Calculated properties

Compound; Symmetry; System; Method; Remark; Result
monoclinic ordered SrS0.8Se0.2; C2/m; -; DFT (r2SCAN); doubtful; CBM effective mass 0.41 m_e
monoclinic SrGeV2O8; C2/m; -; TPSS; -; hole conductivity effective mass (directional harmonic mean) 1.891 m_e
cubic intermetallic ScHfCo4; F-43m; neutral missing Co atom, 24-atom simulation cell; DFT-PBEsol; -; "density of states within about 0.4 eV of the Fermi energy 1.211 states/eV per atom; DOS spin polarization near E_F -25.35 %; total spin magnetic moment of the cell 8.184 μB; highest spin magnetic moment among all atomic sites 0.690 μB"
monoclinic Hf4NbC2N3; Cm; neutral missing Hf atom (site 4 of 4), 30-atom simulation cell; r2SCAN+SOC; -; density of states within about 0.4 eV of the Fermi energy 0.231 states/eV per atom